DFT results

compound; case; functional; remark; result
amorphous SiO2 with 4.1 OH per nm², carrying the product of O-H* + Mo(C6H6)2 → O-Mo(C6H6)(C6H6·H)*; reaction Mo(C6H6)(C6H6·H)* + H2 → MoH(C6H6)(C6H6·H)* + H* (with that H on an atom that held the fragment, and then MoC12H14 leaves to the gas), in-plane cell area 1.45 nm²; r2SCAN+rVV10; "one patch of a glass that a learned potential made; the precursor's own reaction is doubtful; the slab has a lower form"; "length of the H-O bond created by the reaction, measured in the product 1.01 Å; length of the Mo-H bond created by the reaction, measured in the product 1.73 Å"
amorphous Al2O3 with 7.2 OH per nm²; "reaction HexSH → C6H13S* + H* (by S-H scission; HexSH = hexanethiol), 1.11 nm² cell"; r2SCAN+rVV10; "one patch of a glass that a learned potential made; the slab has a lower form"; "length of the H-O bond created by the reaction, measured in the product 0.98 Å; length of the S-Al bond created by the reaction, measured in the product 2.24 Å"